DFT results

* corundum (Al2O3), Mg–Mg complex (Mg_Al–Mg_Al), charge 0, spin 1, about Ci symmetry, nucleus: O with 4 Al at 1.85 to 2.00 Å, 2.62 Å from the atom with the most spin, mean of 2 alike: r2SCAN on HSE06 geometries (remark: in a test radical the isotropic part was over 25% off the all-electron value) ¹⁷O Fermi contact term -1.27 MHz, anisotropic ¹⁷O hyperfine coupling constant b (A∥ = a + 2b) -2.87 MHz